Calculations on tetragonal AuCu<sub>4</sub> (I4/m) with DFT (PBEsol) yield an average DOS within approximately ±0.2 eV of the Fermi level of 0.299 states/eV per atom, an arithmetic mean of the Voigt and Reuss shear moduli of 45.32 GPa, an aggregate Young's modulus Y (VRH) of 124.8 GPa, an elastic stiffness constant C<sub>11</sub> of 220.8 GPa, an elastic stiffness constant C<sub>12</sub> of 132.3 GPa and an elastic stiffness constant C<sub>13</sub> of 155.6 GPa.